Simulation summary

DFT (r2SCAN) gives hexagonal BaPd<sub>3</sub>Sn<sub>2</sub> (P6mm) a heat of formation of -0.66 eV per atom.
DFT (r2SCAN) gives tetragonal rubidium metavanadate (RbVO<sub>3</sub>) (P4mm) a heat of formation of -2.41 eV per atom.
DFT (r2SCAN) predicts that tetragonal Sr<sub>2</sub>VH<sub>2</sub>O<sub>2</sub> (I4/mmm) has a volumetric mass density of 4.21 g/cm3, a decomposition energy (negative if stable) of 114 meV/atom, an atomisation energy per atom of 4.40 eV per atom and a DOS at the Fermi level of 0.26 per eV per atom.
DFT (r2SCAN) gives orthorhombic Ba<sub>2</sub>Mn<sub>3</sub>As<sub>4</sub> (Cmmm) a magnetic moment of 0.00 μB per atom.